Computed values

* Si4GeC3 [P-43m]: GGA-PBE mixing enthalpy with respect to F$\bar{4}$3m SiC and F$\bar{4}$3m SiGe 408.1 meV atom⁻¹
* cubic Si$_4$Ge$_3$C [No. 215]: MACE-MPA-0 (machine-learned potential) mixing enthalpy with respect to F$\bar{4}$3m SiC and F$\bar{4}$3m SiGe 259.0 meV atom⁻¹
* Si2GeC [P-4m2]: GGA-PBEsol (remark: doubtful: the cell and its end members may not have kept one structure) mixing enthalpy with respect to F$\bar{4}$3m SiC and F$\bar{4}$3m SiGe 411.2 meV atom⁻¹